Computed values

slab of Pca2_1 Hf₀.₅Zr₀.₅O₂(111) in contact on both sides with the (111) surface of short-circuited platinum electrodes, 6 cation planes thick, ordered alloy, fcc Pt strained to fit the film, abrupt single-domain model, polarization counted from cubic fluorite, with 1/2 O removed for each outermost cation at its top interface, polarized toward the top interface by r²SCAN+rVV10 (remark: not checked against measurements; an electrode reconstructed) -> out-of-plane polarization Pz of the film's central structure, evaluated at zero field with cubic fluorite as the reference 29.6 μC cm⁻², electric flux density at the center of the film 28.9 μC cm⁻², out-of-plane strain ε33 at the film's midplane (reference: bulk at the same in-plane lattice) 0.0 %
short-circuited Mo(110)/wurtzite Al₀.₇₅Y₀.₂₅N(0001)/Mo(110) capacitor, 8 cation planes thick, ordered alloy with zigzag chains of the rarer cation, bcc Mo strained to fit the film, single domain by r²SCAN+rVV10 (remark: not checked against measurements; the electrode is strained by up to 5.1%; an interface reacted) -> out-of-plane polarization Pz of the film's central structure, evaluated at zero field with the nonpolar layered hexagonal phase as the reference 118.1 μC cm⁻², electric flux density at the center of the film 120.0 μC cm⁻², out-of-plane strain ε33 at the film's midplane (reference: bulk at the same in-plane lattice) 0.2 %
a shorted capacitor of wurtzite AlN (0001) between Ru(0001) electrodes, 8 cation planes thick, hcp Ru strained to fit the film, abrupt single-domain model, with 1/3 N removed for each outermost cation at its top interface, polarized toward the top interface by r²SCAN+rVV10 (remark: not checked against measurements) -> out-of-plane polarization Pz of the film's central structure, evaluated at zero field with the nonpolar layered hexagonal phase as the reference 127.8 μC cm⁻², electric flux density at the center of the film 122.0 μC cm⁻², out-of-plane strain ε33 at the film's midplane (reference: bulk at the same in-plane lattice) -0.6 %, bulk ⟨Δz⟩ (mean out-of-plane polar cation–anion offset) 0.59 Å
short-circuited Mo(110)/Pca2_1-Hf₀.₅Zr₀.₅O₂(001)/Mo(110) heterostructure, 8 cation planes thick, ordered alloy, bcc Mo strained to fit the film, abrupt single-domain model, polarization counted from cubic fluorite, with V in place of all the outermost cations and 1/2 O added for each outermost cation at its top interface, polarized toward the top interface by r²SCAN+rVV10 (remark: not checked against measurements) -> out-of-plane polarization Pz of the film's central structure, evaluated at zero field with cubic fluorite as the reference 59.9 μC cm⁻², out-of-plane strain ε33 at the film's midplane (reference: bulk at the same in-plane lattice) -0.3 %, bulk ⟨Δz⟩ (mean out-of-plane polar cation–anion offset) 0.29 Å
a shorted capacitor of polar (Pca21) Hf0.5Zr0.5O2 (111) between Ru(0001) electrodes, 6 cation planes thick, ordered alloy, hcp Ru strained to fit the film, abrupt single-domain model, polarization counted from cubic fluorite, with Nb in place of the metal of the electrode's first plane at its top interface, polarized away from the top interface by r²SCAN+rVV10 (remark: not checked against measurements) -> out-of-plane polarization Pz of the film's central structure, evaluated at zero field with cubic fluorite as the reference 43.4 μC cm⁻², electric flux density at the center of the film 46.8 μC cm⁻², out-of-plane strain ε33 at the film's midplane (reference: bulk at the same in-plane lattice) -0.2 %, bulk ⟨Δz⟩ (mean out-of-plane polar cation–anion offset) 0.17 Å
ferroelectric Pca2_1 ZrO₂(001) film sandwiched between Ti-terminated TiN(111) electrodes under short-circuit conditions, 8 cation planes thick, rock-salt TiN strained to fit the film, abrupt single-domain model, polarization counted from cubic fluorite, with 1 O added for each outermost cation at its top interface, polarized away from the top interface by r²SCAN+rVV10 (remark: not checked against measurements) -> out-of-plane polarization Pz of the film's central structure, evaluated at zero field with cubic fluorite as the reference 44.3 μC cm⁻², electric flux density at the center of the film 42.3 μC cm⁻², out-of-plane strain ε33 at the film's midplane (reference: bulk at the same in-plane lattice) 0.2 %, bulk ⟨Δz⟩ (mean out-of-plane polar cation–anion offset) 0.29 Å
short-circuited TiN(111)/wz-Al₀.₆₇Sc₀.₃₃N(0001)/TiN(111) heterostructure with each electrode terminated by its Ti plane, 8 cation planes thick, ordered alloy with zigzag chains of the rarer cation, rock-salt TiN strained to fit the film, single domain, with 1/3 O added for each outermost cation at its top interface, polarized toward the top interface by r²SCAN+rVV10 (remark: not checked against measurements; the electrode is strained by up to 5.6%) -> out-of-plane polarization Pz of the film's central structure, evaluated at zero field with the nonpolar layered hexagonal phase as the reference 111.0 μC cm⁻², electric flux density at the center of the film 113.7 μC cm⁻², out-of-plane strain ε33 at the film's midplane (reference: bulk at the same in-plane lattice) 0.7 %
a shorted capacitor of polar (Pca21) Hf0.5Zr0.5O2 (001) between Si-ended CoSi2(001) electrodes, 8 cation planes thick, ordered alloy, fluorite-type CoSi2 strained to fit the film, abrupt single-domain model, polarization counted from cubic fluorite, with 1/2 O removed and 1/2 F added for each outermost cation at its top interface, polarized away from the top interface by r²SCAN+rVV10 (remark: not checked against measurements; the electrode is strained by up to 5.1%) -> out-of-plane polarization Pz of the film's central structure, evaluated at zero field with cubic fluorite as the reference 57.6 μC cm⁻², electric flux density at the center of the film 58.4 μC cm⁻², out-of-plane strain ε33 at the film's midplane (reference: bulk at the same in-plane lattice) -0.1 %
a shorted capacitor of polar (Pca21) Hf0.5Zr0.5O2 (001) between O-ended RuO2(100) electrodes, 8 cation planes thick, ordered alloy, rutile RuO2 strained to fit the film, abrupt single-domain model, polarization counted from cubic fluorite, with 1/2 H added for each outermost cation at its top interface, polarized away from the top interface by r²SCAN+rVV10 (remark: not checked against measurements) -> out-of-plane polarization Pz of the film's central structure, evaluated at zero field with cubic fluorite as the reference 42.0 μC cm⁻², out-of-plane strain ε33 at the film's midplane (reference: bulk at the same in-plane lattice) 0.3 %, bulk ⟨Δz⟩ (mean out-of-plane polar cation–anion offset) 0.29 Å
short-circuited Ru(0001)/Pca2_1-ZrO₂(111)/Ru(0001) heterostructure, 6 cation planes thick, hcp Ru strained to fit the film, abrupt single-domain model, polarization counted from cubic fluorite, with 1/2 F added for each outermost cation at its top interface, polarized away from the top interface by r²SCAN+rVV10 (remark: not checked against measurements) -> out-of-plane polarization Pz of the film's central structure, evaluated at zero field with cubic fluorite as the reference 33.9 μC cm⁻², electric flux density at the center of the film 34.6 μC cm⁻², out-of-plane strain ε33 at the film's midplane (reference: bulk at the same in-plane lattice) -0.1 %, bulk ⟨Δz⟩ (mean out-of-plane polar cation–anion offset) 0.17 Å
a shorted capacitor of polar (Pca21) HfO2 (111) between Co(0001) electrodes, 6 cation planes thick, hcp Co strained to fit the film, abrupt single-domain model, polarization counted from cubic fluorite by r²SCAN+rVV10 (remark: not checked against measurements; an electrode reconstructed) -> out-of-plane polarization Pz of the film's central structure, evaluated at zero field with cubic fluorite as the reference 33.4 μC cm⁻², electric flux density at the center of the film 33.8 μC cm⁻², out-of-plane strain ε33 at the film's midplane (reference: bulk at the same in-plane lattice) -0.1 %
a shorted capacitor of polar (Pca21) Hf0.5Zr0.5O2 (001) on Ti-ended TiN(111) and under Ta-ended TaN(111), 8 cation planes thick, ordered alloy, rock-salt TiN and rock-salt TaN strained to fit the film, abrupt single-domain model, polarization counted from cubic fluorite, polarized toward the top interface by r²SCAN+rVV10 (remark: not checked against measurements) -> out-of-plane polarization Pz of the film's central structure, evaluated at zero field with cubic fluorite as the reference 61.6 μC cm⁻², electric flux density at the center of the film 63.7 μC cm⁻², out-of-plane strain ε33 at the film's midplane (reference: bulk at the same in-plane lattice) -0.3 %, bulk ⟨Δz⟩ (mean out-of-plane polar cation–anion offset) 0.29 Å
a shorted capacitor of polar (Pca21) Hf0.5Zr0.5O2 (001) between Ti-ended TiN(111) electrodes, 8 cation planes thick, ordered alloy, rock-salt TiN strained to fit the film, abrupt single-domain model, polarization counted from cubic fluorite, with 1/2 O removed and 1/2 N added for each outermost cation at its top interface, polarized away from the top interface by r²SCAN+rVV10 (remark: not checked against measurements; the film became distorted at an interface) -> out-of-plane polarization Pz of the film's central structure, evaluated at zero field with cubic fluorite as the reference 47.8 μC cm⁻², electric flux density at the center of the film 45.9 μC cm⁻², out-of-plane strain ε33 at the film's midplane (reference: bulk at the same in-plane lattice) 0.3 %, bulk ⟨Δz⟩ (mean out-of-plane polar cation–anion offset) 0.29 Å
short-circuited Ru(0001)/Pca2_1-HfO₂(111)/Ru(0001) heterostructure, 6 cation planes thick, hcp Ru strained to fit the film, abrupt single-domain model, polarization counted from cubic fluorite, with 1 O added for each outermost cation at its top interface, polarized toward the top interface by r²SCAN+rVV10 (remark: not checked against measurements) -> out-of-plane polarization Pz of the film's central structure, evaluated at zero field with cubic fluorite as the reference 39.6 μC cm⁻², electric flux density at the center of the film 42.3 μC cm⁻², out-of-plane strain ε33 at the film's midplane (reference: bulk at the same in-plane lattice) 0.0 %, bulk ⟨Δz⟩ (mean out-of-plane polar cation–anion offset) 0.17 Å
a shorted capacitor of wurtzite Al0.67Sc0.33N (0001) between Mo(110) electrodes, 8 cation planes thick, ordered alloy with zigzag chains of the rarer cation, bcc Mo strained to fit the film, abrupt single-domain model, with 1 N removed and 1 O added for each outermost cation at its top interface, polarized toward the top interface by r²SCAN+rVV10 (remark: not checked against measurements) -> out-of-plane polarization Pz of the film's central structure, evaluated at zero field with the nonpolar layered hexagonal phase as the reference 105.0 μC cm⁻², electric flux density at the center of the film 105.1 μC cm⁻², out-of-plane strain ε33 at the film's midplane (reference: bulk at the same in-plane lattice) 0.0 %, bulk ⟨Δz⟩ (mean out-of-plane polar cation–anion offset) 0.50 Å